Calculated properties

- amorphous In-Ga oxide (In:Ga = 2:1), In atom (bonded to 5 O; 2.91 Å from the defect) at interstitial H (charge -1; as H on metal; nearest metals Ga at 1.7 Å, In at 1.9 Å, In at 2.9 Å, In at 3.2 Å and Ga at 3.6 Å): DFT (r2SCAN) (remark: not checked against measurements; a learned potential made the glass; usually not the lowest form at this charge; without the cell's charged background, about 0.2 eV higher per unit of positive charge; with the core hole its sign may differ) initial-state In 1s binding-energy shift (relative to its element's mean in the defect-free film) 0.04 eV, initial-state In 1s binding-energy shift (relative to the same atom without the defect) 0.13 eV
- In-Zn-O in the amorphous phase (In:Zn at. ratio 1:2), In atom (bonded to 5 O; 2.65 Å from the defect) at an O vacancy holding two H (charge +2; as one H on metal and a hydroxyl; the missing O was bonded to 2 In and 2 Zn; nearest metals In at 2.1 Å, Zn at 2.1 Å, Zn at 2.4 Å, In at 2.8 Å and Zn at 3.0 Å): DFT (r2SCAN) (remark: not checked against measurements; a learned potential made the glass; without the cell's charged background, about 0.2 eV higher per unit of positive charge; with the core hole its sign may differ) initial-state In 1s binding-energy shift (relative to its element's mean in the defect-free film) 0.16 eV, initial-state In 1s binding-energy shift (relative to the same atom without the defect) 0.28 eV
- In-Ga-Zn oxide (amorphous, 5:1:3 metal atomic ratio), In atom (with a share of the trapped electrons; neighbours O at 2.08, 2.10, 2.13 and 2.30 Å; nearest metal In at 2.94 Å; 3.59 Å from the defect) at interstitial H (charge -1; as a hydroxyl; nearest metals Zn at 2.3 Å, Zn at 2.4 Å, In at 2.5 Å, Zn at 2.7 Å and Ga at 2.8 Å): DFT (r2SCAN) (remark: not checked against measurements; a learned potential made the glass; the structure isn't a minimum in HSE06; it may ionize in a larger cell; metals trap two of the electrons, and in HSE06 such forms are almost never as stable as charge +1; includes a lasting rearrangement of the glass; without the cell's charged background, about 0.2 eV higher per unit of positive charge; with the core hole its sign may differ) initial-state In 1s binding-energy shift (relative to its element's mean in the defect-free film) -0.10 eV, initial-state In 1s binding-energy shift (relative to the same atom without the defect) 0.23 eV
- amorphous InGaZnO4 (cooled at 3 K/ps), In atom (bonded to 5 O; 3.77 Å from the defect) at an O vacancy (charge +2; the missing O was bonded to 2 Ga and 2 Zn; nearest metals Ga at 2.1 Å, Zn at 2.2 Å, Zn at 2.3 Å, Ga at 2.4 Å and In at 3.4 Å): DFT (r2SCAN) (remark: not checked against measurements; a learned potential made the glass; without the cell's charged background, about 0.2 eV higher per unit of positive charge; with the core hole its sign may differ) initial-state In 1s binding-energy shift (relative to its element's mean in the defect-free film) -0.12 eV, initial-state In 1s binding-energy shift (relative to the same atom without the defect) -0.08 eV
- In-Ga-Zn oxide (amorphous, 1:4:1 metal atomic ratio), In atom (bonded to 6 O; 2.67 Å from the defect) at interstitial H (charge +1; as a hydroxyl; nearest metals Zn at 2.4 Å, Ga at 2.6 Å, In at 2.7 Å, Ga at 2.9 Å and Ga at 3.3 Å): DFT (r2SCAN) (remark: not checked against measurements; a learned potential made the glass; without the cell's charged background, about 0.2 eV higher per unit of positive charge; with the core hole its sign may differ) initial-state In 1s binding-energy shift (relative to its element's mean in the defect-free film) -0.46 eV, initial-state In 1s binding-energy shift (relative to the same atom without the defect) 0.02 eV
- In-Ga-Zn oxide (amorphous, 3:1:1 metal atomic ratio), In atom (bonded to 6 O; 2.60 Å from the defect) at interstitial H (charge +1; as a hydroxyl; nearest metals In at 2.6 Å, Ga at 2.7 Å, In at 2.7 Å, In at 2.9 Å and In at 3.0 Å): DFT (r2SCAN) (remark: not checked against measurements; a learned potential made the glass; without the cell's charged background, about 0.2 eV higher per unit of positive charge; with the core hole its sign may differ) initial-state In 1s binding-energy shift (relative to its element's mean in the defect-free film) 0.35 eV, initial-state In 1s binding-energy shift (relative to the same atom without the defect) 0.20 eV
- amorphous In-Ga-Zn oxide (In:Ga:Zn = 10:1:1), In atom (neighbours O at 2.06, 2.16, 2.19 and 2.25 Å; H at 1.76 Å; nearest metal Zn at 3.12 Å; 1.76 Å from the defect) at interstitial H (charge -1; as H on metal; nearest metals In at 1.8 Å, In at 2.8 Å, Zn at 2.9 Å, Ga at 3.2 Å and In at 3.2 Å): DFT (r2SCAN) (remark: not checked against measurements; a learned potential made the glass; usually not the lowest form at this charge; includes a lasting rearrangement of the glass; without the cell's charged background, about 0.2 eV higher per unit of positive charge; with the core hole its sign may differ) initial-state In 1s binding-energy shift (relative to its element's mean in the defect-free film) 0.13 eV, initial-state In 1s binding-energy shift (relative to the same atom without the defect) -0.10 eV
- In-Zn-O in the amorphous phase (In:Zn at. ratio 2:1), In atom (bonded to 6 O; 3.67 Å from the defect) at interstitial H (charge -1; as a hydroxyl; nearest metals Zn at 2.3 Å, Zn at 2.4 Å, Zn at 2.7 Å, In at 2.7 Å and In at 3.0 Å): DFT (r2SCAN) (remark: not checked against measurements; a learned potential made the glass; it may ionize in a larger cell; metals trap two of the electrons, and in HSE06 such forms are almost never as stable as charge +1; without the cell's charged background, about 0.2 eV higher per unit of positive charge; with the core hole its sign may differ) initial-state In 1s binding-energy shift (relative to its element's mean in the defect-free film) 0.04 eV, initial-state In 1s binding-energy shift (relative to the same atom without the defect) 0.03 eV
- In-Zn-O in the amorphous phase (In:Zn at. ratio 5:1), In atom (bonded to 5 O; 2.61 Å from the defect) at interstitial H (charge +1; as a hydroxyl; nearest metals In at 2.6 Å, In at 2.6 Å, In at 2.6 Å, In at 2.8 Å and In at 3.4 Å): DFT (r2SCAN) (remark: not checked against measurements; a learned potential made the glass; without the cell's charged background, about 0.2 eV higher per unit of positive charge; with the core hole its sign may differ) initial-state In 1s binding-energy shift (relative to its element's mean in the defect-free film) -0.03 eV, initial-state In 1s binding-energy shift (relative to the same atom without the defect) 0.28 eV
- amorphous In-Ga oxide (In:Ga = 3:1), In atom (bonded to 6 O; 3.97 Å from the defect) at an O vacancy (charge 0; the missing O was bonded to 2 In and 1 Ga; nearest metals In at 1.9 Å, In at 2.1 Å, Ga at 2.1 Å, In at 3.4 Å and In at 3.5 Å): DFT (r2SCAN) (remark: not checked against measurements; a learned potential made the glass; it may ionize in a larger cell; with the core hole its sign may differ) initial-state In 1s binding-energy shift (relative to its element's mean in the defect-free film) -0.09 eV, initial-state In 1s binding-energy shift (relative to the same atom without the defect) 0.04 eV
- In-Ga-Zn oxide (amorphous, 2:1:2 metal atomic ratio), In atom (neighbours O at 2.03, 2.07, 2.08 and 2.13 Å; nearest metal In at 3.08 Å; 2.61 Å from the defect) at an O vacancy (charge +2; the missing O was bonded to 1 In and 3 Zn; nearest metals Zn at 1.9 Å, Zn at 2.4 Å, Zn at 2.4 Å, In at 2.6 Å and Zn at 3.1 Å): DFT (r2SCAN) (remark: not checked against measurements; a learned potential made the glass; without the cell's charged background, about 0.2 eV higher per unit of positive charge; with the core hole its sign may differ) initial-state In 1s binding-energy shift (relative to its element's mean in the defect-free film) 1.08 eV, initial-state In 1s binding-energy shift (relative to the same atom without the defect) 0.98 eV
- In-Ga-Zn oxide (amorphous, 4:1:1 metal atomic ratio), In atom (bonded to 6 O; 3.64 Å from the defect) at an O vacancy holding one H (charge -1; as H on metal; the missing O was bonded to 3 In and 1 Zn; nearest metals In at 1.9 Å, Zn at 2.2 Å, In at 2.3 Å, In at 2.5 Å and Ga at 3.2 Å): DFT (r2SCAN) (remark: not checked against measurements; a learned potential made the glass; it may ionize in a larger cell; metals trap two of the electrons, and in HSE06 such forms are almost never as stable as charge +1; without the cell's charged background, about 0.2 eV higher per unit of positive charge; with the core hole its sign may differ) initial-state In 1s binding-energy shift (relative to its element's mean in the defect-free film) 0.27 eV, initial-state In 1s binding-energy shift (relative to the same atom without the defect) 0.05 eV